The (010) surface of orthorhombic NbTaAsP (Imm2) (6.8 Å thick) was studied in PET-OMat-S (machine-learned potential), where its γ_surf equals 2.38 J/m2.

The (110) surface of chalcopyrite SnZnSb2 (6.7 Å thick) was studied in r2SCAN+rVV10 (remark: doubtful: it includes the strain energy of another functional's geometry), where its γ_surf equals 0.67 J/m2.

Within DFT (PBEsol), the (010) surface of alpha-TiO (4.1 Å thick) is found to have a γ_surf of 1.26 J/m2.

The (110) surface of rutile TiO2 (P42/mnm) (12.9 Å film) was studied in r2SCAN meta-GGA (remark: doubtful: it includes the strain energy of another functional's geometry), where its γ_surf equals 0.62 J/m2. When TiO2 (rutile, P42/mnm) is measured, the mean surface energy is 2.2 J/m² (calorimetry).

Within SevenNet-0 (machine-learned potential), the (11-20) surface of h-ScN (P63/mmc) (9.2 Å thick) is found to have a γ_surf of 1.21 J/m2.

The (100) surface of KLiZnS2 (I-4m2) (3.9 Å film) was studied in PBEsol+D3(BJ) (remark: doubtful: it includes the strain energy of another functional's geometry), where its γ_surf equals 0.64 J/m2.

The (11-20) surface of TlAlPAs (P3m1) (12.3 Å film) was studied in PET-OMAD-S (machine-learned potential), where its γ_surf equals 0.42 J/m2.

Within DFT (PBEsol), the (100) surface of tetragonal Mn2As (P4/nmm) (8.9 Å thick) is found to have a γ_surf of 1.66 J/m2.

The (111) surface of antifluorite K2Se (Fm-3m) (17.2 Å thick) was studied in r2SCAN meta-GGA (remark: doubtful: it includes the strain energy of another functional's geometry), where its γ_surf equals 0.15 J/m2.

The (001) surface of B20 SnRh (10.3 Å thick) was studied in DFT (PBE) (remark: doubtful: it includes the strain energy of another functional's geometry), where its γ_surf equals 0.93 J/m2.

Within DFT (PBEsol), the (10-10) surface of GaCr2C MAX phase (12.3 Å thick) is found to have a γ_surf of 2.84 J/m2.

The (110) surface of tetragonal CdMn2Si (P4/mmm) (3.9 Å thick) was studied in PET-OMat-S (machine-learned potential), where its γ_surf equals 1.10 J/m2.

Within DFT (PBE), the (100) surface of orthorhombic Ga3PAs2 (Imm2) (4.0 Å thick) is found to have a γ_surf of 0.47 J/m2.

Within DFT (PBE), the (11-20) surface of trigonal AlGa2Sb3 (P3m1) (6.6 Å thick) is found to have a γ_surf of 0.50 J/m2.

Within r2SCAN meta-GGA, the (11-20) surface of trigonal NbSi2C3 (P3m1) (6.3 Å thick) (remark: doubtful: it includes the strain energy of another functional's geometry) is found to have a γ_surf of 2.08 J/m2.

Within DFT (PBEsol), the (110) surface of tetragonal TaVC2 (P4/mmm) (4.4 Å thick) (remark: doubtful: it includes the strain energy of another functional's geometry) is found to have a γ_surf of 1.94 J/m2.

Within BLYP, the (10-10) surface of L11 CuPt (3.9 Å thick) (remark: doubtful: it includes the strain energy of another functional's geometry) is found to have a γ_surf of 1.35 J/m2.

Within PBE+D3, the (100) surface of orthorhombic Al2InPAs2 (Imm2) (8.2 Å thick) (remark: doubtful: it includes the strain energy of another functional's geometry) is found to have a γ_surf of 0.81 J/m2.

The (101) surface of tetragonal InKTe2 (I4/mcm) (8.3 Å thick) was studied in DFT (PBE) (remark: doubtful: it includes the strain energy of another functional's geometry), where its γ_surf equals 0.32 J/m2.

The (010) surface of monoclinic NiPtGeSi (P21/m) (3.6 Å thick) was studied in PET-OMat-S (machine-learned potential), where its γ_surf equals 0.95 J/m2.

Within DFT-LDA, the (11-20) surface of trigonal ordered Sc0.5Al0.5N (P3m1) (8.3 Å thick) (remark: doubtful: it includes the strain energy of another functional's geometry) is found to have a γ_surf of 1.78 J/m2.

Within PBE+D3(BJ), the (10-10) surface of w-AlN (13.5 Å thick) (remark: doubtful: it includes the strain energy of another functional's geometry) is found to have a γ_surf of 2.61 J/m2.

The (110) surface of osbornite (TiN) (7.5 Å thick) was studied in DFT (PBE), where its γ_surf equals 2.67 J/m2.

The (110) surface of rock-salt ScP (Fm-3m) (7.4 Å film) was studied in DFT (PBEsol), where its γ_surf equals 1.70 J/m2.